[harmonic transition-state theory on r2SCAN+rVV10//rev-vdW-DF2] the reaction SiHI2* → SiI2* + H* on Co/Si-terminated CoSi2(110) (remark: the same calculation in rev-vdW-DF2 missed its lab check on barriers): log10(k1/s⁻¹), forward step, T = 200 °C = 10.6, log10(k1/s⁻¹), forward step, T = 300 °C = 11.1, log10(k1/s⁻¹), forward step, T = 400 °C = 11.4